Computed values

| compound | system | theory | remark | Zn 1s binding energy shift in the initial-state approximation, relative to the Zn mean in the pristine film [eV] | initial-state chemical shift of the Zn 1s XPS binding energy from the same atom's defect-free value [eV] |
|---|---|---|---|---|---|
| a-InZnO (In:Zn = 1:3) | Zn atom (bonded to 4 O; 3.97 Å from the defect) at interstitial H (charge -1; as H on metal; nearest metals Zn at 1.7 Å, Zn at 1.7 Å, Zn at 2.9 Å, In at 2.9 Å and Zn at 3.1 Å) | DFT (r2SCAN) | not checked against measurements; a learned potential made the glass; usually not the lowest form at this charge; without the cell's charged background, about 0.2 eV higher per unit of positive charge; with the core hole its sign may differ | -0.03 | -0.40 |
| amorphous InGaZnO4 | Zn atom (bonded to 4 O; 3.98 Å from the defect) at an O vacancy holding one H (charge +1; as H on metal; the missing O was bonded to 1 In, 1 Ga and 2 Zn; nearest metals Ga at 2.0 Å, Zn at 2.2 Å, Zn at 2.4 Å, In at 3.0 Å and Ga at 3.1 Å) | DFT (r2SCAN) | not checked against measurements; a learned potential made the glass; without the cell's charged background, about 0.2 eV higher per unit of positive charge; with the core hole its sign may differ | -0.13 | -0.43 |
| non-crystalline In–Ga–Zn oxide with [In]:[Ga]:[Zn] = 2:1:2 | Zn atom (bonded to 5 O; 3.80 Å from the defect) at interstitial H (charge -1; as H on metal; nearest metals Zn at 1.8 Å, In at 1.8 Å, Zn at 3.0 Å, Ga at 3.0 Å and In at 3.0 Å) | DFT (r2SCAN) | not checked against measurements; a learned potential made the glass; usually not the lowest form at this charge; includes a lasting rearrangement of the glass; without the cell's charged background, about 0.2 eV higher per unit of positive charge; with the core hole its sign may differ | -0.39 | 0.22 |
| non-crystalline In–Ga–Zn oxide with [In]:[Ga]:[Zn] = 1:3:6 | Zn atom (bonded to 4 O; to 5 O without the defect; 3.96 Å from the defect) at an O vacancy holding two H (charge 0; as two H on metals; the missing O was bonded to 1 In, 1 Ga and 2 Zn; nearest metals Ga at 1.8 Å, Zn at 1.8 Å, Zn at 2.5 Å, In at 2.9 Å and Zn at 3.5 Å) | DFT (r2SCAN) | not checked against measurements; a learned potential made the glass; includes a lasting rearrangement of the glass; with the core hole its sign may differ | 0.20 | -0.09 |
| a-GaZnO (Ga:Zn = 1:2) | Zn atom (bonded to 4 O; 2.42 Å from the defect) at interstitial H (charge -1; as a hydroxyl; nearest metals Zn at 2.4 Å, Ga at 2.4 Å, Zn at 2.4 Å, Zn at 2.7 Å and Zn at 2.7 Å) | DFT (r2SCAN) | not checked against measurements; a learned potential made the glass; metals trap two of the electrons, and in HSE06 such forms are almost never as stable as charge +1; without the cell's charged background, about 0.2 eV higher per unit of positive charge; with the core hole its sign may differ | 0.10 | 0.09 |
| non-crystalline In–Ga–Zn oxide with [In]:[Ga]:[Zn] = 4:2:3 | Zn atom (bonded to 4 O; 2.65 Å from the defect) at interstitial H (charge -1; as a hydroxyl; nearest metals Zn at 2.7 Å, Ga at 2.7 Å, Zn at 2.7 Å, In at 2.8 Å and In at 3.0 Å) | DFT (r2SCAN) | not checked against measurements; a learned potential made the glass; metals trap two of the electrons, and in HSE06 such forms are almost never as stable as charge +1; includes a lasting rearrangement of the glass; without the cell's charged background, about 0.2 eV higher per unit of positive charge; with the core hole its sign may differ | 0.30 | 0.21 |
| non-crystalline In–Ga–Zn oxide with [In]:[Ga]:[Zn] = 3:1:1 | Zn atom (bonded to 4 O; 2.68 Å from the defect) at interstitial H (charge -1; as a hydroxyl; nearest metals In at 2.5 Å, Zn at 2.7 Å, In at 2.7 Å, In at 2.8 Å and In at 3.1 Å) | DFT (r2SCAN) | not checked against measurements; a learned potential made the glass; it may ionize in a larger cell; metals trap two of the electrons, and in HSE06 such forms are almost never as stable as charge +1; includes a lasting rearrangement of the glass; without the cell's charged background, about 0.2 eV higher per unit of positive charge; with the core hole its sign may differ | -0.39 | -0.22 |
| non-crystalline In–Ga–Zn oxide with [In]:[Ga]:[Zn] = 2:3:1 | Zn atom (bonded to 5 O; to 4 O without the defect; 3.56 Å from the defect) at interstitial H (charge -1; as a hydroxyl; nearest metals Ga at 2.4 Å, In at 2.6 Å, Ga at 2.6 Å, In at 3.0 Å and Zn at 3.1 Å) | DFT (r2SCAN) | not checked against measurements; a learned potential made the glass; metals trap two of the electrons, and in HSE06 such forms are almost never as stable as charge +1; without the cell's charged background, about 0.2 eV higher per unit of positive charge; with the core hole its sign may differ | -0.19 | -0.32 |